Computed values

hydroxylated (-111) face of monoclinic-phase HfO2 bearing 2.3 terminal and 2.3 bridging OH groups per square nanometer, surface O atom (bonded to 3 Hf, and to Hf of the adsorbate; 1.1 Å below the adsorbate-free surface's top heavy atom) beside intact adsorbed Hf(NEtMe)4, adsorption density 0.76 nm⁻² by PBEsol ΔSCF on r²SCAN+rVV10 geometries (remark: its lab check passed, but had no case like this) => O 1s XPS binding energy referred to the vacuum level of the surface before adsorption and calibrated to a single measured peak 535.22 eV, O 1s binding energy shift relative to the substrate peak -0.13 eV
N2H4 on amorphous Al2O3 with fluorine at 7.2 per nm², coverage 0.90 × 10¹⁴ cm⁻², molecular state by ωB97M-V//r²SCAN+rVV10 (remark: not checked against measurements; one small patch, and a learned potential made the glass; the surface is metastable, as it has a lower form) => E_ads (negative for stable adsorption) -1.85 eV
O_i at the fcc Rh asymmetric Σ75 (3 -4 0)/(2 -11 10) GB (52.2° misorientation), site ranked 20 of 164 by stability with a machine-learned interatomic potential (1 = most stable), 0.92 solute atoms/nm² by r²SCAN (remark: the solute changed the boundary's structure) => minimum O–Rh separation 2.00 Å, O solute Bader net charge -0.87 e, Voronoi polyhedron volume of the O impurity 12.0 Å^3
InGaZnO4 (space group P2/m), Os on Ga's site, Ga and Zn ordered in rows, charge +2, spin 1/2, about Cs symmetry, nucleus: Os with 5 O at 1.82 to 2.06 Å, part of the defect and with the most spin by r²SCAN on HSE06 geometries => Voronoi atomic spin population ρ 0.644 electrons
aqueous half-reaction [Ti(H2O)7]⁴⁺ + e⁻ ⇌ [Ti(H2O)6]³⁺ + H2O by r²SCAN-D4/SMD//B3LYP-D4 with no outer waters and a literature proton hydration energy (remark: the same calculation in ωB97M-V/SMD missed its lab check; the method's mean absolute error on like measurements is 0.26 V) => standard-state reduction potential referenced to SHE 1.68 V
methylated amorphous SiO2 (a model of SiOCH), with 2.8 Si-CH3 and 1.4 OH per nm², RuO4 adsorbed on a full inhibitor layer of 1,3-dimethylimidazol-2-ylidene (bound by IMe + H* → C5H9N2*; 0.7 per nm²), 1.45 nm² cell by transition-state theory on optB88-vdW//r²SCAN+rVV10 (remark: not checked against measurements; one patch of a glass that a learned potential made; the slab may have a lower form; with estimated vibrations) => Arrhenius parameter Ea of molecular desorption at 250 °C 0.41 eV, log10 k_des (k_des in s⁻¹) for desorption of the intact molecule at 150 °C 10.5, log10 k_des (k_des in s⁻¹) for desorption of the intact molecule at 250 °C 11.4, log10 k_des (k_des in s⁻¹) for desorption of the intact molecule at 350 °C 12.0
wurtzite aluminum nitride, complex of an O-for-N substitution and an Al vacancy, charge 0, spin 1, about Cs symmetry, nucleus: Al with 4 N at 1.82 to 1.92 Å, 3.14 Å from the atom with the most spin, mean of 2 alike by HSE06 (remark: the isotropic part lacks core polarization) => smallest-magnitude principal component of A(²⁷Al) -4.25 MHz, intermediate-magnitude principal value of the ²⁷Al hyperfine tensor -4.56 MHz, principal ²⁷Al hyperfine coupling of largest magnitude -5.13 MHz
OsAl (space group No. 221), V_Al–F complex, F adjacent to 2 Al, after one lattice Os hops into the Al vacancy, counting the cost of creating the vacancy, HF as F source with H2 evolved, pure Al as sink for the removed atom by PBEsol on rescaled r²SCAN geometries (remark: not checked against measurements) => solution energy without ZPE correction 3.94 eV, solution energy with zero-point vibrational energy (ZPVE) evaluated at the r2SCAN level 3.86 eV
clean (110) surface of molybdenum, surface Mo atom (bonded to 10 Mo, and to 2 F of the adsorbate; 0.1 Å above the adsorbate-free surface's top heavy atom) beside reacted hexafluorobutadiene (split into C4F4 (on Mo) and 2 × F (on Mo)), adsorption density 0.89 nm⁻² by r²SCAN ΔSCF on r²SCAN+rVV10 geometries (remark: its lab check passed, but had no case like this; other products may be lower) => Mo 3d5/2 binding energy (referenced to the Fermi level, calibrated to one measured line) 228.06 eV, Mo 3d5/2 binding energy shift relative to the substrate peak 0.17 eV, initial-state term of ΔEB(Mo 3d5/2) relative to the substrate line 0.33 eV, final-state (screening) contribution to the Mo 3d5/2 binding energy shift from the substrate line -0.16 eV
bare tungsten(110), reaction MoOCl4 → MoOCl3* + Cl* at a full inhibitor layer of 3-hexyne (bound by hexyne → C6H9* + ½ H2; 3.4 per nm²), 1.48 nm² supercell by rev-vdW-DF2//r²SCAN+rVV10 (remark: not checked against measurements; its electronic state is in doubt; the adsorbed precursor is ionized, so this holds only at about one per cell) => activation barrier relative to the adsorbed state 1.30 eV
loss of one H from SiH2OC(CF3)(CHC(CF3)(O))* to form SiHOC(CF3)(CHC(CF3)(O))* and H* on copper (111) by r²SCAN+rVV10//rev-vdW-DF2 (remark: not checked against measurements) => reaction energy for separately adsorbed reactants and products -0.18 eV
Mo-substitutional Co in freestanding ML 2H-MoTe2 by r²SCAN+rVV10 with spin–orbit coupling (remark: such values missed their lab check) => ε(+2/+1) − Ev -0.62 eV, Ec − ε(+2/+1) 1.65 eV, vacuum-aligned ε(+2/+1) -5.56 eV, ε(+1/0) − Ev 0.10 eV, donor ionization energy (+1/0) 0.94 eV, vacuum-aligned ε(+1/0) -4.85 eV